{"compound": "GaEt3 adsorbed on Si(100)-(2×1), with one NH2 and one H on each dimer, and every NH2 on the same side of the row", "system": "coverage 0.85 per nm², intact", "method": "RPBE-D3//r2SCAN+rVV10", "remark": "not checked against measurements", "E_ads (negative for stable adsorption) [eV]": -0.96}
{"compound": "SiF4 adsorbed on α-cristobalite SiO2(101) with a mixed termination of 2.4 trimethylsiloxy and 2.4 OH nm⁻²", "system": "molecularly adsorbed at 0.61 per nm²", "method": "rev-vdW-DF2//r2SCAN+rVV10", "remark": "not checked against measurements; one of several forms of this termination; at best metastable, as a reacted form is lower in r2SCAN+rVV10", "E_ads (negative for stable adsorption) [eV]": -0.28}
{"compound": "W(NtBu)2(NMe2)2 adsorbed on amorphous Al2O3 with 7.2 OH per nm²", "system": "coverage 0.45 per nm², intact", "method": "HSE06-D3//r2SCAN+rVV10", "remark": "not checked against measurements; one small patch, and a learned potential made the glass; the surface is metastable, as it has a lower form; at best metastable, as a reacted form is lower in r2SCAN+rVV10", "E_ads (negative for stable adsorption) [eV]": -1.57}